Calculated properties

[HSE06 hybrid DFT] monoclinic Ba2Zn2Al in C2/m, No. 12, Li-on-Zn substitution (Li_{Zn}) (9-fold site), substituted fraction x = 1/12 (remark: doubtful: it relaxed to a cell whose proportions differ from the given one's by over 8%): ΔE_sub = 0.4 eV
[r2SCAN meta-GGA] hexagonal Au13In3 in P-6m2, No. 187, Cd-on-In substitution (Cd_{In}) (site 1 of 2), substituted fraction x = 1/6 (remark: doubtful): ΔE_sub = -0.1 eV
[DFT (PBEsol)] tetragonal LaVO4 in I41/amd, Er substituting for La, 1 in 6: ΔE_sub = 1.3 eV
[optB86b-vdW] triclinic In2GaPAs2 in P1, No. 1, Ge-on-P substitution (Ge_{P}), substituted fraction x = 1/6 (remark: doubtful: it includes the strain energy of another functional's geometry): ΔE_sub = 1.2 eV
[SevenNet-l3i5 (machine-learned potential)] cubic Laves phase TiCo2, Na-on-Ti substitution (Na_{Ti}), substituted fraction x = 1/8: ΔE_sub = 2.3 eV
[r²SCAN+rVV10] TiRhCoSn in F-43m, Ga substituting for Sn, 1 in 8 (remark: not the ground state): ΔE_sub = -0.4 eV
[PET-OMat-S (machine-learned potential)] triclinic Sr2CrN3 in P-1, No. 2, La-on-Sr substitution (La_{Sr}) (site 1 of 2), substituted fraction x = 1/12: ΔE_sub = -0.8 eV
[r2SCAN meta-GGA] stannite-type Cu2ZnGeS4, Sn-on-S substitution (Sn_{S}), substituted fraction x = 1/16: ΔE_sub = 2.9 eV